Simulation summary

Task: estimate the MACE-MPA-0 (machine-learned potential) result for CdO6Si2Zn in Cm.
Answer: bulk modulus B 171 GPa

Q: What does GGA-PBE give for Br3ClCs2Li2 in P4mm?
A: The bulk modulus B is 15 GPa.

Task: estimate the PET-OMat-S (machine-learned potential) result for CeH4La in R-3m.
Answer: bulk modulus B 57 GPa

Task: estimate the PET-MAD-S 1.6+D3(BJ) (machine-learned potential) result for Ag3NbS4 in P-43m.
Answer: bulk modulus B 23 GPa

Q: What does SevenNet-0+D3(BJ) (machine-learned potential) give for SnSiO4 in P2?
A: The bulk modulus B is 24 GPa.

Q: What does PET-OMat-S (machine-learned potential) give for CoGeNiSi in P2_1/m?
A: The bulk modulus B is 155 GPa.

Q: What does GFN1-xTB (tight binding) give for Co8GeSi7 in R3?
A: The bulk modulus B is 192 GPa.

Task: estimate the PET-OMat-S (machine-learned potential) result for InN4Sc2Y in I-4m2.
Answer: bulk modulus B 167 GPa

Q: What does GGA-PBEsol give for SnGeO4 in Cmmm?
A: The bulk modulus B is 211 GPa.

Q: What does MACE-MPA-0 (machine-learned potential) give for Sn2SiGeSe8 in P-1?
A: The bulk modulus B is 42 GPa.

Q: What does GFN1-xTB (tight binding) give for GeHfN8Si4 in Pm?
A: The bulk modulus B is 155 GPa.

Q: What does SevenNet-0 (machine-learned potential) give for La2YAlO6 in P21?
A: The bulk modulus B is 104 GPa.

Task: estimate the GGA-PBE result for CHfMoN in P3m1.
Answer: bulk modulus B 279 GPa

Q: What does MACE-MPA-0 (machine-learned potential) give for Bi2Li3Na3 in P-6m2?
A: The bulk modulus B is 22 GPa.

Task: estimate the PET-OMAD-S (machine-learned potential) result for Si3Sn5 in P-43m.
Answer: bulk modulus B 51 GPa

Task: estimate the GGA-PBEsol result for Cd2HgS4Zn in Amm2.
Answer: bulk modulus B 64 GPa